crystal & symmetry & theory & remark & mixing enthalpy with respect to C2/m Rb$_{2}$Li$_{2}$ThO$_{4}$ and C2/m Rb$_{2}$Ag$_{2}$ThO$_{4}$ [meV/atom] \\
\hline
Rb$_{2}$LiAgThO$_{4}$ & Cm & PBEsol & doubtful: the cell and its end members may not have kept one structure & 15.74 \\